Relaxed structures from a DFT study of Mg on Si's site next to interstitial Li in SiO2 (P3221)

They can include metastable forms and reference structures, such as a clean host or a free molecule. Learned potentials proposed many of the starting structures, and made any amorphous part.

A periodic cell (LiMgO96Si47, charge -1), relaxed in HSE06:
145
Lattice="-12.2981 4.2602 0 -2.4596 -12.7805 0 7.3788 4.2602 10.8321" pbc="T T T"
Si -6.059 -10.527 0.03
Si -13.387 -6.287 0.009
Si -8.619 -6.104 0.009
Si -1.162 -2.014 0.009
O -4.538 -10.443 0.607
O -2.183 -6.053 0.623
O -11.949 -5.967 0.64
O -7.097 -5.94 0.588
O -7.065 2.419 0.643
O -4.647 -1.772 0.661
O -9.582 -1.742 0.665
O -12.005 2.452 0.66
O -4.665 -6.735 1.139
O -12.029 -2.523 1.119
O -9.531 1.697 1.118
O -2.073 -11.061 1.176
O -7.116 -2.496 1.154
O -2.183 -2.517 1.152
O -4.573 1.752 1.229
O -9.476 -6.53 1.338
Si -3.553 -10.873 1.786
Si -6.14 -6.475 1.756
Si -1.169 -6.527 1.792
Si -3.63 -2.261 1.809
Si -8.565 -2.247 1.81
Si -10.961 1.977 1.798
Si -6.047 1.985 1.812
Si -10.979 -6.422 1.852
O -6.642 -7.852 2.421
O -11.502 -7.829 2.43
O -1.701 -7.893 2.451
O -9.102 -3.599 2.494
O -4.15 -3.635 2.46
O 0.81 -3.629 2.508
O -1.589 0.535 2.463
O -6.545 0.607 2.484
O -3.524 -9.73 2.92
O -6.043 -5.37 2.937
O -1.082 -5.382 2.918
O 1.447 -1.13 2.92
O -11.034 -5.323 3.036
O -8.452 -1.123 2.964
O -3.541 -1.14 2.962
O -6.021 3.132 2.952
Si -2.639 -8.565 3.582
Si -7.537 -8.509 3.584
Si -5.076 -4.28 3.613
Si -0.168 -4.259 3.628
Si -7.501 -0.006 3.622
Si -2.582 -0.019 3.606
Si -9.944 4.282 3.581
Si -10.032 -4.224 3.653
O -3.663 -7.481 4.185
O -3.502 1.152 4.217
O -8.464 -7.39 4.275
O -10.946 -3.091 4.322
O -5.972 -3.147 4.326
O -1.131 -3.129 4.25
O -8.424 1.142 4.267
O 1.394 1.11 4.275
O -1.704 -9.178 4.741
O -4.127 -4.957 4.722
O -4.117 3.638 4.723
O -8.954 3.673 4.696
O -9.071 -4.88 4.774
O 0.718 -4.89 4.812
O -6.58 -0.644 4.785
O -1.69 -0.632 4.791
Si -3.634 -6.357 5.348
Si -8.543 -6.258 5.415
Si -1.153 -2.012 5.422
Si 1.292 2.247 5.419
Si -8.479 2.303 5.387
Si -3.586 2.268 5.378
Si 1.231 -6.253 5.498
Si -6.053 -2.005 5.46
O -2.139 -6.236 5.887
O 0.327 -1.774 5.987
O -7.016 2.517 6.03
O -2.143 2.5 6.048
O -7.094 -6.009 6.069
O -9.589 -1.744 6.111
O -4.617 -1.748 6.133
O 2.742 2.515 6.066
O -4.636 -6.791 6.538
O -4.588 1.765 6.543
O -7.098 -2.465 6.608
O -2.146 -2.474 6.601
O 2.821 -2.372 6.561
O 0.288 1.736 6.574
O -7.092 6.025 6.569
O 0.258 -6.787 6.65
Si -1.273 -6.652 7.214
Si -6.067 -6.512 7.208
Si 1.317 -2.274 7.173
Si -8.558 -2.241 7.234
Si -6.029 2.025 7.199
Si -1.17 1.956 7.22
Si 3.755 2.018 7.216
Si -3.58 -2.237 7.285
O -1.755 -8.142 7.698
O 0.946 -3.658 7.805
O -1.704 0.568 7.831
O 3.248 -7.853 7.936
O -4.103 -3.635 7.875
O 3.24 0.642 7.86
O -6.556 0.653 7.874
O -4.133 4.899 7.874
O 1.346 -1.101 8.305
O -1.479 -5.667 8.393
O -5.97 -5.391 8.358
O 3.813 -5.326 8.372
O -3.558 -1.113 8.443
O -1.138 3.01 8.439
O -5.973 3.129 8.371
O 3.857 3.124 8.378
Si -5.009 -4.285 9.029
Mg -0.445 -4.264 9.026
Li 2.174 -4.262 9.028
Si -7.451 0.001 9.029
Si 2.289 -0.011 8.986
Si -0.16 4.18 8.975
Si -5.067 4.284 9.031
Si 2.297 -8.517 9.067
Si -2.626 0.052 9.059
O -3.588 1.248 9.581
O -1.083 5.323 9.638
O 1.329 -7.44 9.732
O 3.813 -3.194 9.694
O -5.94 -3.143 9.687
O -1.432 -2.835 9.666
O 1.379 1.109 9.692
O -6.029 5.409 9.658
O 3.252 -0.667 10.11
O -4.12 -4.945 10.19
O 0.944 -4.879 10.243
O -6.558 -0.659 10.175
O 0.791 3.609 10.153
O 5.717 3.631 10.203
O -4.166 3.691 10.229
O -1.746 -0.364 10.342
Si 3.736 -2.012 10.827
Si 1.284 2.242 10.831
Si -3.639 2.285 10.815
Si -1.122 6.446 10.793

A periodic cell (LiMgO96Si47, net moment 1 μB), relaxed in HSE06:
145
Lattice="-12.2981 4.2602 0 -2.4596 -12.7805 0 7.3788 4.2602 10.8321" pbc="T T T"
Si -6.055 -10.506 0.037
Li -14.602 -8.316 0.039
O -7.022 -5.998 0.647
O -2.197 -5.994 0.606
O -12.062 2.535 0.647
O -7.094 2.462 0.649
O -4.635 -10.234 0.716
O -9.586 -1.776 0.673
O -4.648 -1.792 0.651
O -11.639 -5.727 0.756
O -12.033 -2.561 1.137
O -7.109 -2.491 1.14
O -9.587 1.789 1.103
O -2.233 -11.153 1.24
O -9.411 -6.854 1.179
O -4.598 -6.752 1.178
O -2.216 -2.527 1.156
O -4.628 1.78 1.171
Si -1.201 -6.548 1.746
Si -6.047 -6.523 1.826
Si -3.67 -2.294 1.827
Si -8.549 -2.246 1.809
Si -11.015 2.01 1.79
Si -6.081 2.001 1.81
Si -3.632 -10.797 1.869
Si -10.783 -6.546 1.929
O -11.519 -7.882 2.39
O -6.594 -7.904 2.443
O -1.71 -7.926 2.41
O 0.755 -3.622 2.427
O -4.17 -3.672 2.482
O -9.026 -3.636 2.476
O -6.581 0.619 2.46
O -1.82 0.621 2.462
O -1.083 -5.425 2.912
O 1.346 -1.094 2.908
O -6.019 -5.423 3.007
O -3.601 -1.192 2.996
O -8.47 -1.122 2.962
O -6.027 3.14 2.953
O -3.567 -9.69 3.052
O -10.769 -5.475 3.113
Si -7.524 -8.527 3.605
Si -2.614 -8.526 3.606
Si -0.163 -4.291 3.582
Si -7.523 0.007 3.615
Si -2.681 -0.035 3.639
Si -10.017 4.301 3.559
Si -5.093 -4.278 3.66
Si -9.878 -4.244 3.694
O -3.526 -7.357 4.227
O -8.451 1.161 4.245
O 1.393 1.2 4.215
O -8.449 -7.371 4.252
O -1.088 -3.157 4.251
O -10.854 -3.143 4.318
O -6.018 -3.134 4.311
O -3.621 1.073 4.324
O 0.793 -4.91 4.724
O -9.084 3.671 4.699
O -1.647 -9.099 4.772
O -4.164 -4.899 4.821
O -8.919 -4.849 4.83
O -1.695 -0.658 4.754
O -6.593 -0.624 4.763
O -4.133 3.612 4.752
Si -8.485 -6.278 5.441
Si -3.61 -6.285 5.422
Si 1.327 -6.247 5.441
Si -6.08 -1.985 5.448
Si -1.161 -2.028 5.405
Si -3.655 2.235 5.438
Si -8.532 2.317 5.368
Si 1.306 2.287 5.406
O 0.292 -1.77 6.048
O -7.075 2.666 5.957
O -7.032 -6.099 6.091
O -2.157 -6.021 6.061
O -9.542 -1.702 6.118
O -4.618 -1.734 6.077
O -2.201 2.456 6.09
O 2.75 2.508 6.088
O 2.769 -2.426 6.537
O 0.281 1.753 6.527
O -4.585 -6.871 6.567
O 0.304 -6.751 6.579
O -2.162 -2.523 6.565
O -7.087 -2.437 6.619
O -4.681 1.789 6.594
O -7.078 6.033 6.567
Si -6.166 2.058 7.149
Si -6.025 -6.622 7.236
Si -1.151 -6.511 7.22
Si -3.614 -2.284 7.216
Si 1.321 -2.233 7.205
Si -1.157 1.971 7.216
Si 3.772 2.009 7.23
Si -8.528 -2.179 7.288
O -6.859 0.709 7.638
O -4.143 -3.679 7.802
O 0.83 -3.629 7.845
O -1.667 -7.889 7.871
O 3.259 -7.847 7.902
O -1.639 0.58 7.874
O 3.259 0.637 7.892
O -4.137 4.79 7.864
O -5.918 -5.534 8.406
O -1.06 -5.382 8.365
O -3.505 -1.198 8.412
O 1.372 -1.11 8.365
O -6.08 3.109 8.374
O -1.054 3.092 8.371
O 3.877 3.125 8.395
O 3.816 -5.356 8.471
Si 2.332 -8.502 9.035
Si -5.05 -4.295 8.993
Si -0.1 -4.26 9.001
Si -2.578 -0.037 9.032
Si 2.288 0.032 9.034
Si -7.606 0.185 8.99
Si -5.095 4.198 9.016
Si -0.144 4.251 9.016
O 3.652 -2.935 9.529
O 1.329 1.185 9.624
O 1.408 -7.405 9.743
O -6.024 -3.268 9.675
O -1.021 -3.109 9.651
O -3.505 1.114 9.658
O -6.015 5.356 9.668
O -1.104 5.363 9.663
O -4.038 -4.887 10.123
O -6.583 -0.11 10.127
O 0.81 -4.893 10.167
O -1.66 -0.646 10.217
O -4.181 3.584 10.189
O 5.772 3.624 10.176
O 0.79 3.663 10.193
O 3.168 -0.524 10.266
Si -1.077 -2.014 10.821
Si 3.714 -1.95 10.802
Mg -6.072 -1.733 10.79
Si -3.641 2.208 10.827
Si 6.164 2.185 10.828
Si 1.279 2.266 10.819
Si -1.151 6.509 10.797

A periodic cell (LiMgO96Si47, charge +1, net moment 2 μB), relaxed in HSE06:
145
Lattice="-12.2981 4.2602 0 -2.4596 -12.7805 0 7.3788 4.2602 10.8321" pbc="T T T"
Si -6.069 -10.51 0.011
Si -13.452 -6.237 0.032
Si -11.014 -2.017 0
Si -1.11 -2.01 0.03
O -7.065 -6.026 0.615
O -2.164 -5.888 0.562
O -7.077 2.497 0.629
O -4.624 -10.249 0.676
O -12.001 -5.981 0.681
O -9.569 -1.789 0.661
O -4.633 -1.748 0.661
O -11.952 2.412 0.673
O -7.098 -2.512 1.112
O -9.501 1.633 1.127
O -2.162 -10.974 1.202
O -9.526 -6.726 1.164
O -4.592 -6.708 1.16
O -12.039 -2.486 1.16
O -2.163 -2.488 1.155
O -4.619 1.775 1.16
Si -1.203 -6.44 1.724
Si -3.622 -10.762 1.826
Si -10.986 -6.532 1.808
Si -6.066 -6.501 1.787
Si -8.537 -2.284 1.796
Si -3.617 -2.255 1.804
Si -10.935 1.886 1.806
Si -6.081 2.007 1.795
O -1.871 -7.821 2.263
O -11.49 -7.944 2.381
O -6.555 -7.898 2.422
O -11.503 0.52 2.446
O -6.589 0.628 2.447
O -9.044 -3.671 2.451
O -4.134 -3.633 2.454
O -1.67 0.643 2.486
O -6.002 3.141 2.939
O -3.583 -9.645 3.013
O -10.913 -5.454 3.023
O -6.008 -5.39 2.957
O -1.134 -5.426 2.97
O 1.477 -1.28 2.971
O -8.436 -1.17 2.957
O -3.525 -1.15 2.982
Si -2.794 -8.337 3.457
Si -7.501 -8.522 3.574
Si -9.96 -4.292 3.62
Si -0.153 -4.318 3.609
Si -5.091 -4.236 3.604
Si -7.521 -0.012 3.598
Si -2.612 0 3.622
Si -9.951 4.212 3.555
O -8.409 -7.359 4.221
O -3.714 -7.304 4.243
O -6.036 -3.098 4.229
O 1.36 1 4.207
O -8.477 1.106 4.244
O -10.91 -3.16 4.261
O -1.087 -3.17 4.253
O -3.519 1.116 4.321
O -1.616 -8.651 4.604
O -8.971 3.635 4.717
O -4.129 3.627 4.738
O -9.034 -4.899 4.799
O 0.754 -4.935 4.785
O -4.169 -4.82 4.8
O -6.586 -0.608 4.769
O -1.622 -0.645 4.759
Si -8.446 -6.268 5.395
Si 1.296 -6.308 5.425
Si -3.659 -6.195 5.444
Si -1.215 -2.08 5.414
Si -6.09 -1.996 5.407
Li 0.116 0.211 5.399
Si -8.535 2.245 5.382
Si -3.621 2.275 5.445
Mg 1.427 2.435 5.397
O -7.009 -6.001 6.049
O -2.166 -6.031 6.018
O -9.565 -1.787 6.092
O -4.635 -1.786 6.063
O 0.234 -1.709 6.058
O -7.104 2.465 6.075
O -2.194 2.571 6.112
O 0.708 -9.958 6.212
O 2.703 -2.482 6.514
O 0.276 -6.821 6.564
O -4.592 -6.712 6.645
O -7.092 -2.493 6.568
O -2.211 -2.545 6.572
O 0.203 1.685 6.591
O -4.638 1.781 6.589
O -6.935 5.928 6.594
Si -1.178 -6.541 7.195
Si -8.532 -2.254 7.236
Si -3.664 -2.295 7.243
Si 1.278 -2.245 7.201
Si -6.09 2.004 7.234
Si -6.065 -6.504 7.261
Si -1.193 2.003 7.261
Si 4.011 1.966 7.379
O -1.704 -7.944 7.799
O 0.733 -3.611 7.839
O -1.804 0.622 7.842
O 3.249 0.639 7.816
O -4.174 -3.676 7.887
O -9.017 -3.643 7.9
O -6.583 0.624 7.894
O -4.14 4.888 7.866
O 1.352 -1.09 8.319
O -6.052 -5.398 8.432
O -1.089 -5.423 8.352
O 3.836 -5.392 8.39
O -3.582 -1.192 8.411
O -6.034 3.148 8.373
O -1.113 3.097 8.449
O 4.015 3.028 8.567
Si -0.168 -4.274 9.009
Si -7.527 0.007 9.041
Si -2.661 -0.026 9.033
Si 2.285 0.037 8.984
Si -5.075 4.264 9.024
Si -0.155 4.254 9.013
Si 2.429 -8.498 9.125
Si -5.099 -4.267 9.073
O 1.391 1.202 9.623
O -1.057 5.439 9.611
O 1.426 -7.402 9.717
O -1.1 -3.151 9.682
O -6.008 -3.107 9.716
O 3.83 -3.105 9.669
O -3.597 1.092 9.71
O -6.003 5.423 9.665
O 0.798 -4.899 10.139
O 3.203 -0.597 10.138
O -4.174 -4.896 10.233
O -6.607 -0.608 10.211
O -1.667 -0.634 10.151
O -4.147 3.622 10.176
O 0.803 3.679 10.18
O 5.842 3.694 10.275
Si -1.152 -2.004 10.818
Si 3.752 -1.955 10.793
Si 1.301 2.286 10.818
Si -1.15 6.497 10.821

A periodic cell (LiMgO96Si47, charge +2, net moment 1 μB), relaxed in HSE06:
145
Lattice="-12.2981 4.2602 0 -2.4596 -12.7805 0 7.3788 4.2602 10.8321" pbc="T T T"
Si -8.416 2.136 0.023
Si -6.073 -10.475 0.056
Si -1.202 -1.956 0.056
O -11.944 -6.505 0.201
Li -2.167 -12.33 0.372
O -2.255 -6.042 0.568
O -4.656 -1.818 0.64
O -4.617 -10.168 0.667
O -7.084 -5.995 0.651
O -12.047 2.681 0.711
O -9.753 -1.732 0.796
O -7.014 2.308 0.755
O -12.204 -2.785 0.941
O -9.439 -7.003 1.041
Mg -13.225 -5.057 1.015
O -7.202 -2.432 1.054
O -9.588 1.884 1.098
O -4.66 -6.742 1.18
O -2.182 -2.488 1.196
O -4.534 1.733 1.247
O -2.187 -10.735 1.355
Si -10.917 -6.822 1.568
Si -1.255 -6.522 1.712
Si -6.114 -6.513 1.836
Si -8.604 -2.255 1.807
Si -3.659 -2.27 1.814
Si -11.004 2.057 1.815
Si -3.683 -10.624 1.906
Si -5.985 1.894 1.917
O -11.474 -8.056 2.38
O -1.775 -7.949 2.371
O -11.078 -5.413 2.408
O -9.078 -3.691 2.38
O -4.173 -3.655 2.44
O -11.538 0.653 2.368
O -1.725 0.713 2.439
O -6.636 -7.895 2.462
O -6.478 0.504 2.558
O -1.029 -5.438 2.842
O -6.037 -5.407 3.008
O -8.465 -1.177 2.993
O -3.553 -1.141 2.952
O 1.355 -1.122 3.01
O -5.944 3.044 3.049
O -3.75 -9.529 3.101
Si -10.103 -4.414 3.378
Si -0.095 -4.314 3.542
Si -5.12 -4.228 3.609
Si -2.581 -0.031 3.593
Si -9.952 4.247 3.626
Si -7.443 -8.599 3.668
Si -2.707 -8.462 3.681
Si -7.529 -0.042 3.652
O -11.058 -3.334 4.103
O -6.076 -3.078 4.208
O -8.462 1.159 4.192
O 1.534 1.244 4.196
O -3.511 -7.243 4.321
O -1.041 -3.252 4.273
O -3.52 1.012 4.368
O -8.335 -7.527 4.454
O -9.258 -5.172 4.512
O 0.888 -5.037 4.586
O -1.532 -0.696 4.622
O -1.677 -9.108 4.729
O -3.955 3.564 4.736
O -4.168 -4.763 4.793
O -9.022 3.647 4.779
O -6.703 -0.629 4.903
Si 1.281 -6.446 5.264
Si -8.556 -6.293 5.449
Si -1.077 -2.051 5.354
Si -6.103 -2.023 5.429
Si -8.482 2.252 5.379
Si 1.369 2.318 5.395
Si -3.642 -6.112 5.478
Si -3.531 2.195 5.453
O -9.546 -2.037 5.909
O 0.387 -1.858 5.991
O -4.621 -1.794 6.005
O -7.008 2.489 5.974
O -2.184 -5.88 6.103
O -2.075 2.406 6.089
O 2.789 2.633 6.083
O -7.188 -5.815 6.2
O 0.242 -6.826 6.432
O -2.118 -2.428 6.521
O 0.392 1.732 6.525
O -4.682 -6.529 6.641
O -7.056 -2.561 6.619
O 2.859 -2.504 6.579
O -4.563 1.802 6.634
O -7.099 6.06 6.63
Si -8.553 -2.305 7.149
Si -1.15 -6.498 7.175
Si 1.377 -2.299 7.185
Si -3.564 -2.16 7.154
Si -1.041 1.936 7.224
Si -6.033 2.105 7.189
Si -6.112 -6.261 7.338
Si 3.748 2.068 7.259
O -1.74 -7.856 7.799
O 0.927 -3.7 7.84
O 3.184 0.686 7.85
O -4.016 -3.491 7.938
O -1.486 0.548 7.904
O -6.607 0.775 7.926
O 3.28 -7.875 7.951
O -4.091 5.132 8.034
O 3.755 -5.307 8.183
O 1.375 -1.154 8.32
O -3.54 -0.998 8.261
O -5.996 3.304 8.261
O -0.963 -5.43 8.358
O -0.998 3.049 8.381
O -5.931 -5.125 8.537
O 3.86 3.144 8.462
Si -7.699 0.11 8.883
Si -0.056 -4.267 8.985
Si -2.538 0.014 8.991
Si 2.253 0.019 8.981
Si -0.098 4.224 8.995
Si -5.083 4.365 9.043
Si 2.308 -8.47 9.085
Si -4.726 -4.224 9.14
O -0.977 -3.052 9.514
O 3.645 -3.108 9.629
O 1.291 1.116 9.648
O -3.451 1.197 9.592
O 1.389 -7.319 9.711
O -6.028 5.47 9.732
O -1.091 5.231 9.758
O -3.688 -5.006 10.048
O -6.662 -0.537 10.035
O 0.924 3.658 10.1
O -1.783 -0.685 10.237
O 3.18 -0.59 10.158
O -4.279 3.607 10.227
O 0.751 -4.846 10.253
O -5.412 -3.19 10.34
O 5.747 3.74 10.268
Si -1.096 -2.044 10.754
Si 3.638 -1.98 10.795
Si -3.7 2.223 10.794
Si 1.279 2.254 10.79

A periodic cell (LiMgO96Si47, charge +1, net moment 2 μB), relaxed in HSE06:
145
Lattice="-12.2981 4.2602 0 -2.4596 -12.7805 0 7.3788 4.2602 10.8321" pbc="T T T"
Si -6.112 -10.495 0.023
Si -8.456 -6.27 0.013
Si -1.168 -1.994 0.014
Li -14.514 -8.131 0.247
O -11.714 -6.15 0.562
O -6.967 -6.012 0.582
O -2.2 -6.041 0.575
O -4.647 -1.786 0.638
O -4.707 -10.165 0.718
O -7.093 2.462 0.679
O -12.037 2.648 0.703
O -9.638 -1.784 0.752
Mg -13.262 -5.224 0.95
O -12.106 -2.703 1.014
O -7.128 -2.459 1.137
O -2.192 -2.502 1.132
O -4.648 1.711 1.148
O -9.591 1.756 1.089
O -4.585 -6.749 1.219
O -2.268 -10.849 1.254
O -9.29 -6.843 1.268
Si -1.198 -6.543 1.722
Si -10.815 -6.628 1.763
Si -6.065 -6.51 1.822
Si -8.556 -2.269 1.849
Si -3.649 -2.271 1.801
Si -10.991 2.036 1.812
Si -6.08 1.969 1.828
Si -3.715 -10.68 1.883
O -1.701 -8.015 2.305
O 0.731 -3.608 2.385
O -1.774 0.677 2.443
O -11.348 -7.996 2.465
O -6.594 -7.885 2.465
O -9.013 -3.669 2.489
O -4.143 -3.653 2.456
O -6.601 0.592 2.474
O -1.039 -5.47 2.891
O -10.85 -5.492 2.954
O -6.021 -5.39 2.985
O -8.473 -1.152 3.008
O -3.56 -1.159 2.96
O 1.426 -1.109 2.96
O -5.974 3.089 2.977
O -3.681 -9.59 3.086
Si -7.51 -8.543 3.618
Si -2.63 -8.503 3.61
Si -9.956 -4.334 3.616
Si -0.135 -4.299 3.56
Si -5.094 -4.241 3.623
Si -7.538 -0.005 3.639
Si -2.63 -0.022 3.615
Si -9.902 4.279 3.602
O -3.416 -7.231 4.158
O -10.944 -3.215 4.236
O -1.085 -3.199 4.238
O 1.492 1.218 4.188
O -8.458 -7.436 4.299
O -6.022 -3.086 4.253
O -3.568 1.065 4.336
O -8.473 1.153 4.258
O -1.632 -9.103 4.716
O 0.836 -4.942 4.664
O -1.613 -0.667 4.688
O -9.026 -4.918 4.798
O -4.172 -4.833 4.809
O -6.608 -0.598 4.816
O -9.081 3.645 4.831
O -4.094 3.607 4.758
Si -8.526 -6.305 5.44
Si 1.313 -6.317 5.357
Si -3.587 -6.208 5.395
Si -6.063 -1.981 5.429
Si -1.113 -2.038 5.364
Si -3.603 2.236 5.441
Si -8.531 2.263 5.426
Si 1.36 2.297 5.381
O -9.52 -1.835 5.987
O 0.353 -1.819 5.994
O -7.062 2.535 6.028
O -7.068 -6.078 6.085
O -2.152 -5.957 6.065
O -4.597 -1.759 6.052
O -2.148 2.457 6.082
O 2.781 2.567 6.091
O -4.589 -6.842 6.49
O 0.304 -6.732 6.543
O -2.118 -2.491 6.533
O 0.329 1.773 6.501
O -7.05 -2.467 6.614
O 2.805 -2.515 6.616
O -4.616 1.795 6.62
O -7.075 6.007 6.608
Si -6.018 -6.591 7.186
Si -1.142 -6.489 7.205
Si -8.536 -2.257 7.184
Si 1.323 -2.264 7.205
Si -3.559 -2.233 7.19
Si -1.101 1.98 7.211
Si 3.773 2.025 7.244
Si -6.078 2.072 7.206
O -1.658 -7.877 7.833
O -4.043 -3.625 7.843
O -9.009 -3.621 7.892
O 0.808 -3.639 7.864
O -1.553 0.592 7.889
O -6.661 0.705 7.856
O 3.222 0.66 7.886
O -4.061 4.836 7.898
O -5.874 -5.457 8.331
O 3.729 -5.342 8.307
O -3.471 -1.118 8.339
O 1.357 -1.115 8.337
O -1.079 -5.384 8.371
O -1.028 3.111 8.359
O 3.894 3.125 8.428
O -6.032 3.179 8.376
Si 4.586 -4.143 8.905
Si 2.343 -8.487 9.043
Si -4.935 -4.32 8.962
Si -0.151 -4.239 9.014
Si -2.521 -0.023 9.026
Si 2.258 0.031 9.015
Si -5.041 4.258 9.037
Si -0.117 4.27 8.997
O -6.096 -3.309 9.59
O -1.071 -3.081 9.636
O 3.661 -3.053 9.619
O -3.467 1.145 9.615
O 1.312 1.165 9.649
O -1.072 5.397 9.642
O 1.426 -7.351 9.696
O -5.925 5.443 9.683
O -6.673 -0.486 10.052
O -4.053 -4.881 10.17
O 0.736 -4.872 10.198
O -1.652 -0.631 10.24
O 3.173 -0.572 10.208
O -4.187 3.59 10.23
O 0.812 3.675 10.172
O 5.792 3.701 10.208
Si 3.681 -1.962 10.821
Si -3.63 2.197 10.811
Si 1.272 2.276 10.819
Si -1.137 6.496 10.819

A periodic cell (LiMgO96Si47, charge +2, net moment 1 μB), relaxed in HSE06:
145
Lattice="-12.2981 4.2602 0 -2.4596 -12.7805 0 7.3788 4.2602 10.8321" pbc="T T T"
Si -6.062 -10.533 0.007
Si -13.45 -6.236 0.045
Si -1.117 -2.024 0.017
O -2.154 -5.886 0.54
O -4.597 -10.3 0.646
O -7.038 -6.025 0.592
O -4.621 -1.754 0.649
O -7.061 2.488 0.617
O -11.985 -5.959 0.662
O -9.563 -1.796 0.661
O -11.949 2.39 0.651
O -12.033 -2.504 1.145
O -7.089 -2.506 1.105
O -9.481 1.647 1.136
O -9.498 -6.706 1.158
O -4.574 -6.708 1.17
O -2.156 -2.503 1.151
O -4.597 1.776 1.179
O -2.116 -10.959 1.269
Si -1.196 -6.441 1.702
Si -3.614 -10.766 1.825
Si -10.95 -6.474 1.778
Si -6.055 -6.496 1.782
Si -8.526 -2.282 1.793
Si -3.611 -2.259 1.798
Si -10.936 1.866 1.772
Si -6.067 2.008 1.792
O -1.883 -7.817 2.24
O -11.483 -7.899 2.351
O -6.554 -7.893 2.412
O -9.023 -3.668 2.462
O -4.132 -3.629 2.457
O -11.482 0.533 2.473
O -6.578 0.634 2.452
O -1.615 0.64 2.522
O -1.121 -5.43 2.949
O -8.438 -1.157 2.947
O 1.466 -1.24 2.921
O -6.02 3.157 2.924
O -3.608 -9.632 2.997
O -10.902 -5.442 3.022
O -6.01 -5.385 2.952
O -3.509 -1.142 2.965
Si -2.818 -8.32 3.428
Si -9.834 4.123 3.472
Si -7.504 -8.513 3.56
Si -9.942 -4.282 3.631
Si -0.155 -4.328 3.611
Si -5.097 -4.229 3.603
Si -7.516 -0.01 3.591
Si -2.602 -0.003 3.625
O -8.415 -7.351 4.208
O -3.715 -7.295 4.245
O -1.099 -3.18 4.242
O -6.044 -3.086 4.221
O -8.473 1.133 4.227
O -10.905 -3.159 4.261
O -3.504 1.121 4.312
O 1.547 0.936 4.379
O -1.631 -8.662 4.556
O -8.962 3.633 4.723
O -4.147 3.625 4.729
O -9.037 -4.903 4.817
O 0.742 -4.938 4.796
O -4.179 -4.813 4.804
O -1.625 -0.658 4.774
O -6.608 -0.6 4.784
Si -8.431 -6.274 5.396
Si 1.292 -6.311 5.429
Si -3.662 -6.184 5.449
Si -1.242 -2.11 5.415
Si -6.102 -1.995 5.409
Si -8.528 2.205 5.419
Si -3.636 2.277 5.435
Li 0.02 0.15 5.566
Mg 1.428 2.595 5.579
O -6.994 -6.008 6.045
O -2.164 -6.026 6.015
O -9.574 -1.783 6.1
O -4.647 -1.781 6.063
O 0.21 -1.733 6.067
O -7.117 2.464 6.107
O -2.22 2.592 6.121
O 0.762 -9.948 6.252
O 2.674 -2.487 6.508
O 0.266 -6.846 6.556
O -2.235 -2.572 6.572
O -7.101 -2.501 6.568
O 0.162 1.688 6.564
O -4.65 1.76 6.571
O -6.903 5.89 6.598
O -4.582 -6.708 6.656
Si -1.184 -6.554 7.189
Si -8.539 -2.263 7.238
Si -3.686 -2.302 7.244
Si 1.253 -2.266 7.216
Si -6.059 -6.511 7.266
Si -6.082 1.985 7.252
Si -1.232 2.008 7.265
Si 4.054 1.931 7.394
O -1.719 -7.977 7.762
O 0.728 -3.637 7.844
O -1.811 0.605 7.815
O 3.247 0.616 7.796
O -9.028 -3.654 7.897
O -4.207 -3.676 7.891
O -6.585 0.605 7.901
O -4.131 4.875 7.862
O 1.339 -1.091 8.31
O -1.088 -5.459 8.367
O -6.062 -5.413 8.447
O 3.826 -5.404 8.396
O -3.588 -1.201 8.413
O -6.016 3.128 8.385
O -1.116 3.08 8.463
O 4.032 2.996 8.579
Si -0.169 -4.304 9.019
Si -7.539 -0.005 9.047
Si -2.661 -0.036 9.022
Si 2.283 0.029 8.98
Si -0.153 4.244 9.007
Si -5.064 4.257 9.024
Si 2.43 -8.508 9.127
Si -5.114 -4.277 9.083
O 1.397 1.207 9.605
O -6.008 5.415 9.647
O -1.051 5.434 9.602
O 1.406 -7.429 9.715
O -1.094 -3.171 9.684
O 3.821 -3.11 9.665
O -3.582 1.097 9.693
O -6.023 -3.128 9.754
O 0.808 -4.918 10.143
O -1.65 -0.64 10.126
O 3.198 -0.604 10.132
O -4.17 -4.9 10.234
O -6.629 -0.62 10.227
O -4.138 3.628 10.186
O 0.817 3.68 10.166
O 5.845 3.689 10.279
Si -1.124 -2.002 10.797
Si 3.756 -1.958 10.789
Si -3.626 2.239 10.825
Si 1.311 2.286 10.809
Si -1.134 6.494 10.809
